| crystal | system | method | remark | result |
|---|---|---|---|---|
| a-InGaZnO (In:Ga:Zn = 2:2:1) | O atom (bonded to 2 In and 1 Ga; to 3 In and 1 Ga without the defect; 3.64 Å from the defect) at interstitial H (charge -1; as a hydroxyl; nearest metals Ga at 2.5 Å, In at 2.7 Å, Ga at 3.2 Å, In at 3.2 Å and Ga at 3.5 Å) | r²SCAN | not checked against measurements; a learned potential made the glass; it may ionize in a larger cell; metals trap two of the electrons, and in HSE06 such forms are almost never as stable as charge +1; includes a lasting rearrangement of the glass; without the cell's charged background, about 0.2 eV higher per unit of positive charge; with the core hole its sign may differ | initial-state O 1s binding-energy shift (relative to its element's mean in the defect-free film) -0.49 eV; initial-state O 1s binding-energy shift (relative to the same atom without the defect) -0.75 eV |
| InGaZnO₄ in the amorphous phase | O atom (bonded to 1 In, 1 Ga and 2 Zn; 3.00 Å from the defect) at an O vacancy holding one H (charge -1; as H on metal; the missing O was bonded to 2 Ga and 1 Zn; nearest metals Ga at 1.9 Å, Zn at 2.5 Å, Ga at 2.9 Å, Ga at 3.1 Å and In at 3.6 Å) | r²SCAN | not checked against measurements; a learned potential made the glass; metals trap two of the electrons, and in HSE06 such forms are almost never as stable as charge +1; includes a lasting rearrangement of the glass; without the cell's charged background, about 0.2 eV higher per unit of positive charge; with the core hole its sign may differ | initial-state O 1s binding-energy shift (relative to its element's mean in the defect-free film) -0.15 eV; initial-state O 1s binding-energy shift (relative to the same atom without the defect) 0.04 eV |
| a-InGaZnO (In:Ga:Zn = 1:3:2) | O atom (bonded to 1 In, 1 Ga and 1 Zn; 2.92 Å from the defect) at interstitial H (charge -1; as H on metal; nearest metals Zn at 1.7 Å, Zn at 1.7 Å, Zn at 2.4 Å, Zn at 3.1 Å and In at 3.1 Å) | r²SCAN | not checked against measurements; a learned potential made the glass; usually not the lowest form at this charge; without the cell's charged background, about 0.2 eV higher per unit of positive charge; with the core hole its sign may differ | initial-state O 1s binding-energy shift (relative to its element's mean in the defect-free film) -0.16 eV; initial-state O 1s binding-energy shift (relative to the same atom without the defect) -0.08 eV |
| indium gallium oxide (amorphous, 1 In per 5 Ga) | O atom (bonded to 3 Ga; 2.70 Å from the defect) at an O vacancy holding one H (charge +1; as H on metal; the missing O was bonded to 3 Ga; nearest metals Ga at 1.8 Å, Ga at 1.8 Å, Ga at 2.2 Å, Ga at 3.5 Å and Ga at 3.9 Å) | r²SCAN | not checked against measurements; a learned potential made the glass; without the cell's charged background, about 0.2 eV higher per unit of positive charge; with the core hole its sign may differ | initial-state O 1s binding-energy shift (relative to its element's mean in the defect-free film) 0.14 eV; initial-state O 1s binding-energy shift (relative to the same atom without the defect) 0.36 eV |
| a-InGaZnO (In:Ga:Zn = 3:2:1) | O atom (bonded to 2 In and 1 Ga; 3.64 Å from the defect) at interstitial H (charge -1; as H on metal; nearest metals In at 1.7 Å, Zn at 2.8 Å, In at 3.1 Å, Ga at 3.2 Å and Ga at 3.2 Å) | r²SCAN | not checked against measurements; a learned potential made the glass; usually not the lowest form at this charge; without the cell's charged background, about 0.2 eV higher per unit of positive charge; with the core hole its sign may differ | initial-state O 1s binding-energy shift (relative to its element's mean in the defect-free film) 0.52 eV; initial-state O 1s binding-energy shift (relative to the same atom without the defect) -0.02 eV |
| amorphous In-Ga-Zn oxide (In:Ga:Zn = 5:1:3) | O atom (of a hydroxyl; neighbours In at 2.18 Å (which has 6 O), Zn at 2.20 Å (6 O), In at 2.25 Å (6 O); H at 0.978 Å; 0.98 Å from the defect) at interstitial H (charge +1; as a hydroxyl; nearest metals In at 2.6 Å, Zn at 2.6 Å, In at 2.6 Å, In at 2.6 Å and In at 2.7 Å) | r²SCAN | not checked against measurements; a learned potential made the glass; without the cell's charged background, about 0.2 eV higher per unit of positive charge; with the core hole its sign may differ | initial-state O 1s binding-energy shift (relative to its element's mean in the defect-free film) 0.84 eV; initial-state O 1s binding-energy shift (relative to the same atom without the defect) 1.70 eV |
| a-InGaZnO (In:Ga:Zn = 3:1:1) | O atom (bonded to 2 In and 2 Zn; 3.58 Å from the defect) at an O vacancy (charge 0; the missing O was bonded to 1 In and 3 Zn; nearest metals In at 1.2 Å, Zn at 2.0 Å, Zn at 2.4 Å, Zn at 2.8 Å and Zn at 3.3 Å) | r²SCAN | not checked against measurements; a learned potential made the glass; with the core hole its sign may differ | initial-state O 1s binding-energy shift (relative to its element's mean in the defect-free film) -0.06 eV; initial-state O 1s binding-energy shift (relative to the same atom without the defect) -0.09 eV |
| amorphous In-Zn oxide (In:Zn = 2:1) | O atom (bonded to 1 In and 3 Zn; 3.34 Å from the defect) at an O vacancy holding one H (charge -1; as H on metal; the missing O was bonded to 3 In and 1 Zn; nearest metals Zn at 1.8 Å, In at 1.8 Å, In at 2.2 Å, Zn at 2.9 Å and In at 3.2 Å) | r²SCAN | not checked against measurements; a learned potential made the glass; it may ionize in a larger cell; metals trap two of the electrons, and in HSE06 such forms are almost never as stable as charge +1; without the cell's charged background, about 0.2 eV higher per unit of positive charge; with the core hole its sign may differ | initial-state O 1s binding-energy shift (relative to its element's mean in the defect-free film) 0.26 eV; initial-state O 1s binding-energy shift (relative to the same atom without the defect) 0.02 eV |
| amorphous In-Ga-Zn oxide (In:Ga:Zn = 1:1:4) | O atom (neighbours Zn at 1.87 Å (which has 4 O), Zn at 1.94 Å (5 O), Zn at 2.03 Å (6 O), Ga at 2.04 Å (5 O)), defect-free, quenched sample 3 | r²SCAN | not checked against measurements; a learned potential made the glass | initial-state O 1s binding-energy shift (relative to its element's mean in the defect-free film) -0.38 eV |
| indium gallium oxide (amorphous, 3 In per 1 Ga) | O atom (bonded to 2 In and 1 Ga; 3.87 Å from the defect) at interstitial H (charge -1; as H on metal; nearest metals In at 1.9 Å, In at 2.0 Å, Ga at 2.8 Å, Ga at 3.2 Å and In at 3.4 Å) | r²SCAN | not checked against measurements; a learned potential made the glass; usually not the lowest form at this charge; without the cell's charged background, about 0.2 eV higher per unit of positive charge; with the core hole its sign may differ | initial-state O 1s binding-energy shift (relative to its element's mean in the defect-free film) -0.14 eV; initial-state O 1s binding-energy shift (relative to the same atom without the defect) -0.05 eV |
| gallium zinc oxide (amorphous, 1 Ga per 5 Zn) | O atom (bonded to 4 Zn; 3.01 Å from the defect) at an O vacancy (charge 0; the missing O was bonded to 4 Zn; nearest metals Zn at 1.5 Å, Zn at 1.7 Å, Zn at 2.0 Å, Zn at 2.1 Å and Zn at 2.8 Å) | r²SCAN | not checked against measurements; a learned potential made the glass; with the core hole its sign may differ | initial-state O 1s binding-energy shift (relative to its element's mean in the defect-free film) -0.22 eV; initial-state O 1s binding-energy shift (relative to the same atom without the defect) 0.14 eV |
| Ga₂O₃ in the amorphous phase | O atom (bonded to 3 Ga; 3.63 Å from the defect) at an O vacancy (charge +2; the missing O was bonded to 3 Ga; nearest metals Ga at 2.2 Å, Ga at 2.4 Å, Ga at 2.7 Å, Ga at 3.4 Å and Ga at 3.5 Å) | r²SCAN | not checked against measurements; a learned potential made the glass; without the cell's charged background, about 0.2 eV higher per unit of positive charge; with the core hole its sign may differ | initial-state O 1s binding-energy shift (relative to its element's mean in the defect-free film) 0.07 eV; initial-state O 1s binding-energy shift (relative to the same atom without the defect) 0.11 eV |
| amorphous In-Ga-Zn oxide (In:Ga:Zn = 2:1:2) | O atom (bonded to 1 In, 1 Ga and 2 Zn; 3.68 Å from the defect) at an O vacancy holding one H (charge +1; as H on metal; the missing O was bonded to 2 Ga and 1 Zn; nearest metals Ga at 1.8 Å, Zn at 2.1 Å, Ga at 2.3 Å, Zn at 2.9 Å and In at 3.2 Å) | r²SCAN | not checked against measurements; a learned potential made the glass; without the cell's charged background, about 0.2 eV higher per unit of positive charge; with the core hole its sign may differ | initial-state O 1s binding-energy shift (relative to its element's mean in the defect-free film) 0.02 eV; initial-state O 1s binding-energy shift (relative to the same atom without the defect) -0.03 eV |
| a-InGaZnO (In:Ga:Zn = 4:1:1) | O atom (of a hydroxyl; neighbours Ga at 1.90 Å (which has 4 O), Zn at 2.10 Å (5 O); H at 0.977 Å; 0.98 Å from the defect) at interstitial H (charge -1; as a hydroxyl; nearest metals Ga at 2.3 Å, In at 2.4 Å, In at 2.6 Å, Zn at 2.7 Å and In at 2.7 Å) | r²SCAN | not checked against measurements; a learned potential made the glass; metals trap two of the electrons, and in HSE06 such forms are almost never as stable as charge +1; without the cell's charged background, about 0.2 eV higher per unit of positive charge; with the core hole its sign may differ | initial-state O 1s binding-energy shift (relative to its element's mean in the defect-free film) 0.62 eV; initial-state O 1s binding-energy shift (relative to the same atom without the defect) 0.64 eV |
| a-InGaZnO (In:Ga:Zn = 4:2:3) | O atom (bonded to 3 In; 2.82 Å from the defect) at an O vacancy holding one H (charge +1; as H on metal; the missing O was bonded to 2 In and 1 Ga; nearest metals Ga at 1.6 Å, In at 2.1 Å, In at 2.9 Å, In at 3.1 Å and Ga at 3.2 Å) | r²SCAN | not checked against measurements; a learned potential made the glass; without the cell's charged background, about 0.2 eV higher per unit of positive charge; with the core hole its sign may differ | initial-state O 1s binding-energy shift (relative to its element's mean in the defect-free film) -0.33 eV; initial-state O 1s binding-energy shift (relative to the same atom without the defect) 0.04 eV |
| a-InGaZnO (In:Ga:Zn = 1:2:1) | O atom (bonded to 2 In and 1 Ga; 2.62 Å from the defect) at an O vacancy holding one H (charge -1; as H on metal; the missing O was bonded to 1 In, 2 Ga and 1 Zn; nearest metals Ga at 1.8 Å, In at 2.0 Å, In at 2.2 Å, Zn at 2.5 Å and In at 3.2 Å) | r²SCAN | not checked against measurements; a learned potential made the glass; the structure isn't a minimum in HSE06; metals trap two of the electrons, and in HSE06 such forms are almost never as stable as charge +1; without the cell's charged background, about 0.2 eV higher per unit of positive charge; with the core hole its sign may differ | initial-state O 1s binding-energy shift (relative to its element's mean in the defect-free film) -0.54 eV; initial-state O 1s binding-energy shift (relative to the same atom without the defect) -0.21 eV |